Computed values

- Sc$_4$PdPt$_2$Zn in No. 166: PBEsol + spin-orbit coupling ⟨v_F²⟩^(1/2) 0.42 ×10⁶ m/s, logarithmic moment ω$_{ln}$ of the Eliashberg function 8.0 meV, root-mean-square phonon energy ħω_2 weighted by electron–phonon coupling 13 meV, λ⟨ω²⟩ 88 meV², energy below which phonons contribute 50% of the EPC constant λ 6.6 meV, phonon cutoff energy 35 meV
- Zr$_5$AlSn$_3$ in No. 193: r2SCAN meta-GGA ⟨v_F²⟩^(1/2) 0.31 ×10⁶ m/s, logarithmic moment ω$_{ln}$ of the Eliashberg function 14 meV, root-mean-square phonon energy ħω_2 weighted by electron–phonon coupling 17 meV, λ⟨ω²⟩ 140 meV², energy below which phonons contribute 50% of the EPC constant λ 14 meV, phonon cutoff energy 42 meV
- LaCuGa$_3$ in No. 107: r2SCAN meta-GGA ⟨v_F²⟩^(1/2) 0.72 ×10⁶ m/s, logarithmic moment ω$_{ln}$ of the Eliashberg function 13 meV, root-mean-square phonon energy ħω_2 weighted by electron–phonon coupling 15 meV, λ⟨ω²⟩ 95 meV², energy below which phonons contribute 50% of the EPC constant λ 13 meV, phonon cutoff energy 29 meV
- Ca$_4$Ir$_7$Sb$_6$ in No. 229: r2SCAN meta-GGA ⟨v_F²⟩^(1/2) 0.26 ×10⁶ m/s, logarithmic moment ω$_{ln}$ of the Eliashberg function 13 meV, root-mean-square phonon energy ħω_2 weighted by electron–phonon coupling 15 meV, λ⟨ω²⟩ 89 meV², energy below which phonons contribute 50% of the EPC constant λ 12 meV, phonon cutoff energy 31 meV
- BaCuSn2 in Cmcm: r2SCAN meta-GGA ⟨v_F²⟩^(1/2) 0.66 ×10⁶ m/s, logarithmic moment ω$_{ln}$ of the Eliashberg function 9.1 meV, root-mean-square phonon energy ħω_2 weighted by electron–phonon coupling 11 meV, λ⟨ω²⟩ 54 meV², energy below which phonons contribute 50% of the EPC constant λ 9.0 meV, phonon cutoff energy 22 meV
- Ca$_3$Mg$_4$In$_4$ in No. 71: r2SCAN meta-GGA ⟨v_F²⟩^(1/2) 0.53 ×10⁶ m/s, logarithmic moment ω$_{ln}$ of the Eliashberg function 9.9 meV, root-mean-square phonon energy ħω_2 weighted by electron–phonon coupling 14 meV, λ⟨ω²⟩ 88 meV², energy below which phonons contribute 50% of the EPC constant λ 9.2 meV, phonon cutoff energy 33 meV
- B2 YCu: r2SCAN meta-GGA ⟨v_F²⟩^(1/2) 0.65 ×10⁶ m/s, logarithmic moment ω$_{ln}$ of the Eliashberg function 10 meV, root-mean-square phonon energy ħω_2 weighted by electron–phonon coupling 12 meV, λ⟨ω²⟩ 67 meV², energy below which phonons contribute 50% of the EPC constant λ 9.4 meV, phonon cutoff energy 21 meV
- Sc$_4$S$_3$ in No. 65: r2SCAN meta-GGA ⟨v_F²⟩^(1/2) 0.35 ×10⁶ m/s, logarithmic moment ω$_{ln}$ of the Eliashberg function 21 meV, root-mean-square phonon energy ħω_2 weighted by electron–phonon coupling 25 meV, λ⟨ω²⟩ 220 meV², energy below which phonons contribute 50% of the EPC constant λ 21 meV, phonon cutoff energy 47 meV